Simulation summary

Calculations on AlIn3Sb4 (P-43m) with LAK yield an energy of mixing from InSb and AlSb in the F-43m structure of 9.117 meV/atom.